DFT results

At the B2GP-PLYP-D3(BJ)//ωB97X-D3(BJ) level, the gas-phase dissociation Mo(iPrCp)H2 → Mo(iPrCp)H + H (remark: not checked against measurements; a ground state's spin is unsure) shows a 0 K bond dissociation energy of 2.65 eV. At the B2GP-PLYP-D3(BJ)//ωB97X-D3(BJ) level, the gas-phase dissociation TiCp(OH)2 → TiCp(OH) + OH (remark: not checked against measurements) shows a 0 K bond dissociation energy of 4.86 eV.